Computed values

| Compound | Case | Method | Remark | Broken back-bond count per simulation cell |
|---|---|---|---|---|
| initially unpassivated aluminum (100) surface with bromine adsorbed to an areal density of 3.1 atoms/nm² | cell area 1.27 nm² | r2SCAN+rVV10 | a rebuilt layer, which a real surface needn't reach | 13 |
| ZrN(100) surface carrying 4.8 adsorbed hydrogen atoms per nm², with no adsorbates beforehand | cell area 0.84 nm² | r2SCAN+rVV10 | a rebuilt layer, which a real surface needn't reach | 1 |
| hydroxyl-terminated monoclinic ZrO2(001) with 7.5 bridging OH/nm², loaded with 7.5 HCl/nm² | cell area 1.07 nm² | r2SCAN+rVV10 | a rebuilt layer, which a real surface needn't reach | 4 |
| H-terminated Ge(100)-(2×1), one H per dimer atom, with 2.3 HF per nm² adsorbed | cell area 1.28 nm² | r2SCAN+rVV10 | a rebuilt layer, which a real surface needn't reach | 2 |
| 4H-SiC(000-1), with one H on each top C atom, after adsorbing 24.4 O per nm² | 0.98 nm² cell | r2SCAN+rVV10 | a rebuilt layer, which a real surface needn't reach; on the hexagonally stacked one of this polytype's two terraces | 36 |